Computed values

r²SCAN predicts that TiCu2Si [No. 123] has an E_form of -0.3 eV/atom. HSE06 predicts that NaRhTe2 [No. 166] has an E_form of -0.8 eV/atom. r²SCAN gives K2CaI4 [C2/m] an E_form of -1.9 eV/atom. r²SCAN gives ScIn2AlN4 [R3m] an E_form of -0.8 eV/atom. HSE06 predicts that LiSrAs [No. 194] (remark: doubtful: it includes the strain energy of another functional's geometry) has an E_form of -1.2 eV/atom. r2SCAN+SOC gives InAl3BSb5 [No. 160] (remark: doubtful: it includes the strain energy of another functional's geometry) an E_form of 0.0 eV/atom. PBEsol gives ordered Hf0.75Zr0.25IrAs [No. 215] an E_form of -0.9 eV/atom. BEEF-vdW gives Bi2N [No. 141] an E_form of 0.7 eV/atom.